α-Al2O3(0001), hydroxylated, 15.3 bridging OH groups/nm², reaction O-H* + Fe(iPr-amd)2 → O-Fe(iPr-amd)* + HiPr-amd (first ligand exchange; iPr-amd = N,N'-diisopropylacetamidinato), 1.37 nm² slab cell by ωB97M-V//r²SCAN+rVV10 (remark: not checked against measurements) => adsorption energy before reaction (negative if bound) -1.61 eV, reaction energy (from the separated reactants to the separated products) -0.53 eV, reaction energy (from the separated reactants to the separated products, at the best site found) -0.89 eV, reaction energy (from the separated reactants to the adsorbed products, before desorption) -1.68 eV, desorption energy of the gaseous product 1.14 eV